| formula | case | theory | remark | result |
|---|---|---|---|---|
| a-SiO2 between two TiN(001) contacts (1.7 extra O/nm²) | O atom (bonded to 2 Si at 1.62 to 1.71 Å with an angle of 96°; 2.5 Å from the defect's centre; 3.8 Å into the amorphous SiO2 from the electrode's outer plane) at interstitial H (2.0 Å into the amorphous SiO2 from the electrode's outer plane) in a stack | PBEsol ΔSCF on r²SCAN geometries | atoms' shifts narrowly missed their lab check; one small model of the interface; the oxide's binding energies are probably too high | Fermi-level-referenced O 1s binding energy (calibrated with one measured line) 531.43 eV |
| a-InGaZnO4 (cooling rate 270 K/ps) | O atom (bonded to 3 In and 1 Zn; 2.86 Å from the defect) at an O vacancy holding one H (charge -1; as H on metal; the missing O was bonded to 2 In and 2 Zn; nearest metals Zn at 1.8 Å, In at 2.1 Å, Zn at 2.1 Å, In at 2.4 Å and Ga at 3.3 Å) | r2SCAN | such values missed their lab check; a learned potential made the glass; it may ionize in a larger cell; metals trap two of the electrons, and in HSE06 such forms are almost never as stable as charge +1 | electric quadrupole coupling constant C_Q of the O-17 nucleus -1.43 MHz; asymmetry ηQ of the quadrupole coupling tensor 0.42 |
| delta-NbH2 | DFT-r2SCAN optimised crystal structure | HSE06 + Boltzmann transport with a constant mean free path | the same calculation in r2SCAN missed its lab check | single-band carrier concentration at 295 K from the absolute value of the mean RH 4.72 ×10²² cm⁻³; Hall mobility at 295 K divided by the mean free path in nm 1.64 cm²/Vs |
| β-Si3N4(0001) surface terminated with 6.0 OH nm⁻² and 6.0 NH nm⁻² | (ethylcyclopentadienyl)(pyrrolyl)ruthenium adsorbed, cell footprint 1.50 nm² | ωB97M-V//r²SCAN+rVV10 | not checked against measurements; the slab has a lower form | energy of molecular adsorption, with negative values meaning bound -1.07 eV |
| reaction RhO(Cp)* → RhO* + (Cp)* on Rh(111) | - | rev-vdW-DF2 | DFT didn't follow the whole path | breaking Rh-C bond distance at the TS 2.54 Å; imaginary frequency of the transition state (magnitude, rigid slab) 70 1/cm; net Bader charge on the adsorbate in the activated complex -0.18 e; zero-point vibrational energy correction to the forward reaction barrier -0.07 eV |
| polar orthorhombic (space group No. 29) Hf0.5Zr0.5O2 co-substituted with Gd (3.12% of cation sites) and Ga (3.12% of cation sites) plus compensating O-site vacancies (1.56% of O sites) | fully relaxed, one Hf15Zr15GdGaO63 special quasirandom structure (SQS), single-domain, x_1 along the long axis and x_3 along P, with P referenced to fluorite | r²SCAN+rVV10 | not checked against measurements | piezoelectric tensor element e33 -1.27 C/m²; piezoelectric tensor element e31 -1.21 C/m²; piezoelectric tensor element e32 -1.47 C/m²; piezoelectric tensor element e15 -0.12 C/m²; piezoelectric tensor element e24 0.78 C/m² |
| bare W(110) | HfI4 adsorbed on a full inhibitor layer of butanethiol (bound by BuSH → C4H9* + S* + ½ H2; 2.7 per nm²), 1.48 nm² cell | transition-state theory on optB88-vdW//r²SCAN+rVV10 | not checked against measurements; with estimated vibrations | Arrhenius activation energy of molecular desorption at 250 °C 0.86 eV; lg(k_des/s⁻¹), molecular desorption, T = 150 °C 7.6; lg(k_des/s⁻¹), molecular desorption, T = 250 °C 9.6; lg(k_des/s⁻¹), molecular desorption, T = 350 °C 11.0 |
| (0001)-oriented 4H-SiC with an otherwise H-saturated surface | reaction SiH3* + H* → SiH2* + H2(g) (elimination from an adsorbed fragment; the group's H leaves with the other site's H, and its Si atom bonds to that site) at two neighbouring top atoms (Si-SiH3 and Si-H), calculated in a cell of 0.98 square nanometers | RPBE//r²SCAN+rVV10 | not checked against measurements | energy of the separated products relative to the initial state 1.16 eV; reaction energy (to the adsorbed products, before desorption) 1.17 eV; desorption energy of the gaseous byproduct -0.01 eV |
| gas-phase oxidative addition Ir(hfac)(CO) + NH3 → IrH(hfac)(NH2)(CO) | hfac: hexafluoroacetylacetonate | transition-state theory with Eckart tunneling on r²SCAN-D4//ωB97X-D3(BJ) | the same calculation in ωB97M-V missed its lab check on rates; in ωB97M-V at 300 °C it's limited by collisions, so only an upper bound; overstated, as the saddle lies below the reactants; may be far slower at low pressure; the pair may be trapped as a complex | log10 k_HPL at 100 °C (k in cm³/molecule/s) -9.3; log10 k_HPL at 200 °C (k in cm³/molecule/s) -9.2; log10 k_HPL at 300 °C (k in cm³/molecule/s) -9.2; log10 k_HPL at 400 °C (k in cm³/molecule/s) -9.1 |
| alpha-quartz SiO2 | arsenic-on-silicon substitution neighboring an interstitial fluorine atom, lowest-energy structure taken separately for each charge | HSE06 | not checked against measurements | relaxation volume (charge state +1, electron reservoir at the VBM) 3.8 Å^3; relaxation volume of the defect with charge +1, electron chemical potential at the CBM 20.6 Å^3 |
| reaction AlCpCl2* → AlCl2* + (Cp)* on Al-terminated RuAl(100) | - | r²SCAN+rVV10//rev-vdW-DF2 | the same calculation in rev-vdW-DF2 missed its lab check; the saddle has no imaginary mode on a rigid slab; close to its periodic image, so may depend on the cell's size; the saddle is mainly another motion than the bond's breaking | ETS − EIS, with the adsorbed reactant as initial state 0.99 eV; ETS relative to the gas-phase reactant -1.43 eV |
| oxygen vacancy in amorphous In–Ga–Zn–O (In:Ga:Zn = 4:1:1) | - | HISS + transition-state theory with r²SCAN prefactors | a learned potential made the glass; not checked against measurements | sample-to-sample σ of the diffusion activation energy Ea(D), charge +2, temperature range 100–400 °C 0.30 eV |
| aqueous conversion of [LaCl(H2O)7]²⁺ (square antiprismatic, singlet) to [LaCl(H2O)6]²⁺ (capped octahedral, singlet) | water in the balanced reaction taken as liquid | r²SCAN-D4/SMD//B3LYP-D4 with no outer waters | not checked against measurements | standard-state Gibbs free energy change (25 °C) 9.9 kJ/mol |
| gas-phase reaction Hf(CH3O)3Cp + Si(NH2)4 → Hf(CH3O)2(NH2)Cp + Si(NH2)3(OCH3) | second reactant: a molecular model of an amino group; surface modeled: silicon nitride | transition-state theory with Eckart tunneling on PBE0-D3(BJ)//ωB97X-D3(BJ) | not checked against measurements; another of the model's groups binds in the highest saddle, which may lie too low; overstated, as the saddle lies below the reactants | log10 k_HPL at 100 °C (k in cm³/molecule/s) -17.6; log10 k_HPL at 200 °C (k in cm³/molecule/s) -17.5; log10 k_HPL at 300 °C (k in cm³/molecule/s) -17.3; log10 k_HPL at 400 °C (k in cm³/molecule/s) -17.2 |
| bimolecular gas-phase addition step SiH4 + MoOF4 → MoH(SiH3O)F4 | - | r²SCAN-D4//ωB97X-D3(BJ) | not checked against measurements | H(TS) − H(separated reactants) at 298 K on the singlet (S = 0) surface 121.8 kJ/mol |
| gaseous Ta(SH)3 | name: tris(sulfanyl)tantalum | ωB97M-V without VV10//ωB97X-D3(BJ) | a ground state's spin is unsure | dipole moment 0.38 D |